## MgNiScTaO6 (space group R3)
HSE06, on the structure from r2SCAN+U, of the electrons alone, at long wavelengths results
optical refractive index: 2.026
birefringence magnitude: 0.002

## Nd3Si6N11 (space group P4bm)
r2SCAN, of the electrons alone, at long wavelengths results
optical refractive index: 2.251
birefringence magnitude: 0.071

## La2WO6 (space group P212121)
HSE06, of the electrons alone, at long wavelengths results
optical refractive index: 2.024
birefringence magnitude: 0.027

## ZnHfTa2O8 (space group C2/c)
r2SCAN, of the electrons alone, at long wavelengths results
optical refractive index: 2.160
birefringence magnitude: 0.107